Q: What does rev-vdW-DF2 give for the reaction Al(N(CH3)2)3* + RuCl2(CO)3* → Al(N(CH3)2)3Cl* + RuCl(CO)3* on Al/Ru-terminated RuAl(110) (remark: the saddle is only one stage's, and another may be higher; a much lower path may exist; DFT didn't follow the whole path)?
A: The Ru–Cl distance in the transition state, breaking bond is 2.40 Å, the Al-Cl bond length in the transition state (forming bond) is 3.62 Å, the ν_imag of the transition state (magnitude, slab frozen) is 55 1/cm, the q_Bader(ads) at the TS is -1.46 e and the ZPVE correction to the forward barrier height is 0.05 eV.